Simulation summary

gaseous Ti(NMe2)3(SMe) (name: tris(dimethylamido)(methanethiolato)titanium) was studied in ωB97X-D3(BJ), where its Hirshfeld charge on the Ti atom equals 0.44 e, its least positive Hirshfeld charge on one dimethylamido ligand equals -0.08 e, its most positive Hirshfeld charge on one dimethylamido ligand equals -0.05 e and its Hirshfeld charge on the methanethiolato ligand equals -0.22 e.